r²SCAN run on 6R-calcium disilicide (R-3m, rhombohedral), neutral missing Si atom (site 2 of 2), 24-atom cell finished: density of states within about 0.4 eV of the Fermi level = 0.229 states/eV per atom
GGA-PBE run on corundum-type titanium(III) oxide (0001) surface, 9.3 Å film finished: density of states within about 0.2 eV of the Fermi level = 1.049 states/eV per atom
r²SCAN run on ScCoSi (Pnma), (010) surface, 4.0 Å film finished: density of states within about 0.2 eV of the Fermi level = 0.881 states/eV per atom
r²SCAN run on MnNi2Ge2 (001) surface (Cmcm, orthorhombic), 9.6 Å film (remark: doubtful) finished: work function = 4.70 eV